Computed values

Q: What does ωB97X-D3(BJ) give for the gas-phase ligand-exchange reaction HfI4 + SiH(CH3)3 → HfHI3 + SiI(CH3)3?
A: The Hf-H distance (new bond in the first product) is 1.82 Å, the Hf-H Mayer bond order (new bond in the first product) is 0.99, the Hirshfeld charge on the Hf in the first product is 0.46 e, the Si-I distance (new bond in the second product) is 2.45 Å, the Si-I Mayer bond order (new bond in the second product) is 1.06 and the Hirshfeld charge on the Si in the second product is 0.35 e.